HSE12s gives RbFeSe2 in C2/c (+1.6% biaxial strain in the (010) plane) a largest local magnetic moment (spin contribution) of 3.893 μB. When unstrained RbFeSe2 (C2/c) is measured, the ordered moment is 2.66 μB (for Fe, moment perpendicular to chain).
MACE-MPA-0 (machine-learned potential) gives NbCoGe in P4/nmm a formation energy of -0.41 eV/atom.